We ran LDA on trigonal SnSi2 (P-3m1) and found that its calculated band gap E_g is 0.0 eV.
When a nanosheet of rhombohedral BiSbSeTe2 (R3m) (number of layers: 1) is calculated with optB88-vdW, the ionization potential (IP) is 5.4 eV.
We ran r²SCAN on a neutral Se interstitial in zinc-blende BeSe (F-43m) (32-atom cell) and found that its maximum host-atom displacement is 1.109 Å.
When Ru2P (Fm-3m) is calculated with PBEsol, the DOS near E_F (about ±0.4 eV) is 1.121 states/eV per atom.
When the (010) surface of HfPtSi (Pnma) (7.7 Å film) is calculated with PET-OMAD-S (machine-learned potential), the surface formation energy is 2.3 J/m².
When orthorhombic LaPd2Pt3 (Cmmm) is calculated with r2SCAN+SOC, the DOS near E_F (about ±0.4 eV) is 0.673 states/eV per atom.
When an As_S center (site 1 of 4) in orthorhombic W3MoS8 (Pmm2) (1 in every 16 substituted) is calculated with r2SCAN+D3(BJ), the substitutional energy is 2.2 eV.
When a La_Ba center in trigonal Ba2SrO3 (P-3m1) (La doping level: 25%) is calculated with PBE (remark: doubtful), the total spin magnetic moment of the cell is 0.204 Bohr magnetons and the maximum local spin moment is 0.036 Bohr magnetons.
When a (001)-oriented surface of rock-salt yttrium(III) nitride (Fm-3m) (22.1 Å thick) is calculated with SCAN (remark: doubtful: it includes the strain energy of another functional's geometry), the surface formation energy is 1.2 J/m².
We ran WC on PtIr2Au3 (P4mm) (remark: doubtful: it includes the strain energy of another functional's geometry) and found that its heat of formation is 0.1 eV atom⁻¹.
When a nanosheet of platinum ditelluride (PtTe2) is calculated with PBE, the a is 4.020 Å, the ⟨d_NN⟩ is 2.705 Å, the vertical height h between the lowest and highest atoms is 2.780 Å and the mean Te–neighbor distance (3 nearest neighbors) is 2.705 Å.
We ran PBE on As substituting for S (site 2 of 6) in CdHgS2 (Pmm2) (16.7% As) and found that its a is 4.185 Å, its length of lattice vector b is 4.176 Å, its c lattice constant is 18.52 Å, its mean distance between the dopant and its 4 nearest neighbours is 2.665 Å and its volume change per atom is 1.577 %.